- manganese tungstate(001) slab (P2/c), 10.0 Å film: HSE06 EA 4.0 eV
- CdHgSTe(11-20) slab (R3m), 6.6 Å film: PBEsol EA 4.1 eV
- theta-alumina(100) slab, 5.7 Å film: LDA EA 2.9 eV [experiment: Al2O3 (phase not stated): electron affinity = 1.92 eV]
- PbFCl(11-20) slab (P6_3/mmc), 8.5 Å film: r²SCAN EA 2.6 eV